Calculated properties

Formula; Symmetry; System; Functional; Remark; Result
ordered Zr₀.₅Ti₀.₅Te₂; P2/m, no. 10; bismuth replacing tellurium (BiTe) (next to 1 Ti and 2 Zr), 1/16 substitution; optB88-vdW; -; density of states within about 0.4 eV of the Fermi energy 0.486 states/eV per atom
Ba₂SrAu; P4/mmm, no. 123; -; AM05; -; density of states within about 0.4 eV of the Fermi energy 1.061 states/eV per atom
cubic perovskite BaMoO3; Pm-3m; Se substituting for Mo, 25% Se; DFT (r2SCAN); doubtful: the average over energy may be far from the value at the Fermi level itself, and can even change the other way; density of states within about 0.4 eV of the Fermi energy 0.338 states/eV per atom
Mg₂InN; R3̄m, no. 166; neutral magnesium-site vacancy (VMg), simulation box of 28 atoms; HISS; doubtful; density of states within about 0.4 eV of the Fermi energy 0.194 states/eV per atom
ThCd₂; P6/mmm, no. 191; indium replacing cadmium (InCd), 16.7% In-doped; r2SCAN+SOC; -; density of states within about 0.4 eV of the Fermi energy 0.743 states/eV per atom
CoPdSi; P4/nmm; Ga substituting for Si, 1 in 8; r2SCAN+rVV10; -; "density of states within about 0.4 eV of the Fermi energy 0.518 states/eV per atom; highest spin moment of any atom 1.368 μ_B"
AuAl; Pnma, no. 62; silver replacing gold (AgAu), 6.25% Ag-doped; hybrid DFT (HSE06); doubtful: the cells may differ in a second way, such as a distortion that only some of them made, so their differences needn't come from the stated change; density of states within about 0.4 eV of the Fermi energy 0.196 states/eV per atom
ordered BaIn₂.₅Ga₁.₅; P4̄m2, no. 115; -; WC; -; density of states within about 0.4 eV of the Fermi energy 0.305 states/eV per atom
Mg2LaNi9; R-3m; -; DFT-LDA; -; "density of states within about 0.4 eV of the Fermi energy 1.150 states/eV per atom; electron spin polarization in an energy window around EF -16.79 %; highest spin moment of any atom 0.185 μ_B"
SrNi₂Mg₃; P6/mmm, no. 191; -; hybrid DFT (HSE06); -; "density of states within about 0.4 eV of the Fermi energy 0.415 states/eV per atom; G_Hill 27.67 GPa; isotropic Young's modulus in the Voigt–Reuss–Hill (VRH) scheme 70.07 GPa; elastic tensor component C11 77.00 GPa; elastic tensor component C12 26.59 GPa; elastic tensor component C13 38.62 GPa"
BaSr₂Ca₃; P4/mmm, no. 123; neutral interstitial nitrogen atom (Nᵢ), simulation box of 24 atoms; HSEsol; -; density of states within about 0.4 eV of the Fermi energy 1.059 states/eV per atom
Mg₆Y₆Rh₂Ag₂ZnAu; P6̄, no. 174; -; TM; -; density of states within about 0.4 eV of the Fermi energy 0.747 states/eV per atom
SrScPt₂In; I4̄m2, no. 119; mercury replacing indium (HgIn), 1/5 substitution; BLYP; -; density of states within about 0.4 eV of the Fermi energy 0.678 states/eV per atom
TaCuGaAl; Pmmm; neutral Ga-on-Cu antisite, 32-atom cell; DFT (r2SCAN); -; density of states within about 0.4 eV of the Fermi energy 0.250 states/eV per atom
ordered YTe₀.₅Se₀.₅; R3m, no. 160; -; DFT-LDA; doubtful; density of states within about 0.4 eV of the Fermi energy 0.359 states/eV per atom
Pd₅Au₂Ag; Pbam, no. 55; -; DFT-LDA; -; density of states within about 0.4 eV of the Fermi energy 1.165 states/eV per atom
Ti₄GeC₂Bi; P6̄m2, no. 187; neutral antisite titanium on the bismuth sublattice (TiBi), simulation box of 32 atoms; HSEsol; -; density of states within about 0.4 eV of the Fermi energy 0.432 states/eV per atom
phi-AgIn2; I4/mcm; Zr substituting for In, 1 in 16; r2SCAN+D3(BJ)-ATM+SOC; -; density of states within about 0.4 eV of the Fermi energy 0.416 states/eV per atom
MoN; P31c, no. 159; zirconium replacing molybdenum (ZrMo) (site 1 of 2), 1/16 substitution; MS0; -; density of states within about 0.4 eV of the Fermi energy 0.423 states/eV per atom
Cu₂GeS₃; Imm2, no. 44; tin replacing germanium (SnGe), 1/5 substitution; hybrid DFT (HSE06); -; density of states within about 0.4 eV of the Fermi energy 0.014 states/eV per atom
WPt; Pmma, no. 51; -; vdW-DF2; -; density of states within about 0.4 eV of the Fermi energy 0.703 states/eV per atom
TaNi₃Al₂; P4/mmm, no. 123; -; vdW-DF; doubtful: the average over energy may be far from the value at the Fermi level itself, and can even change the other way; density of states within about 0.4 eV of the Fermi energy 0.648 states/eV per atom
GaSn₂As; I4̄2d, no. 122; -; r2SCAN+SOC; -; density of states within about 0.4 eV of the Fermi energy 0.050 states/eV per atom
AgCuPS₄; I4̄, no. 82; -; r2SCAN+D3(BJ)-ATM; -; density of states within about 0.4 eV of the Fermi energy 0.549 states/eV per atom
HfPd₆Al; P4/mmm, no. 123; silver replacing palladium (AgPd) (next to 4 Hf and 8 Pd), 1/24 substitution; hybrid DFT (HSE06); doubtful; density of states within about 0.4 eV of the Fermi energy 0.179 states/eV per atom
TaVN; P3m1, no. 156; -; hybrid DFT (HSE06); -; density of states within about 0.4 eV of the Fermi energy 0.417 states/eV per atom
A15 V₃Ni; -; manganese replacing nickel (Mn_Ni), 1/8 substitution; hybrid DFT (HSE06); -; density of states within about 0.4 eV of the Fermi energy 0.766 states/eV per atom
Ba2Rh; P-3m1; neutral Rh interstitial, 36-atom cell; hybrid DFT (HSE06); doubtful: the cells may differ in a second way, such as a distortion that only some of them made, so their differences needn't come from the stated change; density of states within about 0.4 eV of the Fermi energy 0.539 states/eV per atom
Ta6VMo5C2N6; P4mm; middle pair; r2SCAN+D3(BJ)-ATM; -; "density of states within about 0.4 eV of the Fermi energy 0.426 states/eV per atom; pair interaction energy (negative = attractive) -0.132 eV"
Zr₄RhCu₃; R3̄m, no. 166; neutral copper-site vacancy (VCu) (next to 6 Cu and 8 Zr), simulation box of 32 atoms; DFT (PBEsol); -; density of states within about 0.4 eV of the Fermi energy 0.906 states/eV per atom
VSnS₄; P2/c, no. 13; neutral antisite sulfur on the tin sublattice (S_Sn), simulation box of 24 atoms; TASK; -; "density of states within about 0.4 eV of the Fermi energy 0.285 states/eV per atom; electron spin polarization in an energy window around EF 94.34 %; total magnetic moment per cell 4 μ_B; highest spin moment of any atom 1.679 μ_B"
Rh3CoAl4; P4/mmm; neutral Al vacancy (8-fold site), 32-atom cell; hybrid DFT (HSE06); -; "density of states within about 0.4 eV of the Fermi energy 0.180 states/eV per atom; electron spin polarization in an energy window around EF 13.34 %; total magnetic moment per cell 2.67 μ_B; highest spin moment of any atom 1.220 μ_B"